Simulation summary

r²SCAN with HSE06's shift predicts that amorphous Ge–Sb–Te (32 at.% Ge, 37 at.% Sb and 31 at.% Te) (remark: a learned potential made the glass; this method failed a lab check: Tauc gap, between like materials) has a calculated Tauc gap of 0.317 eV.

r²SCAN with HSE06's shift gives amorphous In–Sb–Te (14 at.% In, 10 at.% Sb and 76 at.% Te) a calculated Tauc gap of 0.831 eV and a refractive index at 1550 nm of 4.109.